Computed values

Task: estimate the hybrid DFT (HSE06) result for the Cl_{i} defect in zinc-blende indium arsenide.
Answer: closest chlorine–arsenic distance, charge state +1 2.46 Å

Task: estimate the r²SCAN+rVV10 result for the Cl_{i} defect in monoclinic arsenic triselenide [P2_1/c].
Answer: closest chlorine–arsenic distance, charge state +1 2.15 Å and closest chlorine–arsenic distance, charge state -1 2.49 Å